DFT results

formula; system; theory; remark; reaction energy (from the separated reactants to the adsorbed products) [eV]; reaction energy (from the separated reactants to the separated products) [eV]; desorption energy of the gaseous product [eV]
fluorine-functionalized amorphous HfO₂ at a coverage of 6.7 F/nm²; reaction F* + Hf(MeCp)2Me(OMe) → Me* + Hf(MeCp)2F(OMe) (Hf(MeCp)2Me(OMe) = methoxo(methyl)bis(methylcyclopentadienyl)hafnium), 1.19 nm² periodic slab model; r²SCAN+rVV10; "not checked against measurements; one patch of a glass that a learned potential made; the slab has a lower form"; -1.19; 0.12; 1.31